Crystal; Space group; System; Theory; Remark; Isotropic component of the germanium-73 hyperfine tensor [MHz]; ⁷³Ge axial hyperfine parameter b (defined by A∥ = a + 2b) [MHz]
quartz-type GeO2; -; Al–Al defect pair (Al_Ge–Al_Ge), charge -1, spin 1/2, about C1 symmetry, nucleus: Ge with 4 O at 1.70 to 1.75 Å, 3.66 Å from the atom with the most spin; HSE06; the isotropic part lacks core polarization; 0.97; -0.07
diamond-cubic Ge; Fd-3m; C on Ge's site next to N on Ge's site, at the measured lattice, charge 0, spin 1/2, about C3v symmetry, nucleus: Ge with 4 Ge at 2.45 Å, 5.78 Å from the atom with the most spin, mean of 3 alike; r²SCAN on HSE06 geometries; the isotropic part lacks core polarization; -3.48; -0.93
zinc blende SiGe; -; Si-site Ni, an ordered alloy, charge -2, spin 1, about C3v symmetry, nucleus: Ge with 1 Ni at 2.33 Å and 3 Si at 2.39 to 2.41 Å, 2.33 Å from the atom with the most spin, mean of 3 alike; DD-PBE0 on HSE06 geometries; the isotropic part lacks core polarization; -35.8; -2.39